First-principles data

[r2SCAN (VASP)] Si [No. 227], Cu interstitial at the (111) coherent twin boundary, +1 charge state, referenced to its preferred site in the bulk (remark: not checked against measurements): E_seg (3.6 Å from the fault midplane, coordinated by 4 Si) = -0.021 eV, E_seg (7.9 Å from the fault midplane, coordinated by 6 Si) = 0.087 eV, E_seg (9.4 Å from the fault midplane, coordinated by 6 Si) = 0.074 eV